DFT results

HSE06 on r2SCAN geometries run on low-density non-crystalline InGaZnO4 (mass density 5.24 g/cm³), O atom (bonded to 2 In and 1 Ga; 3.20 Å from the defect) at an O vacancy (charge +2; the missing O was bonded to 1 Ga and 2 Zn; nearest metals Zn at 1.9 Å, Zn at 2.0 Å, Ga at 2.2 Å, Zn at 3.3 Å and Ga at 3.5 Å) (remark: such values missed their lab check; a learned potential made the glass) finished: electric quadrupole coupling constant C_Q of the O-17 nucleus = 5.52 MHz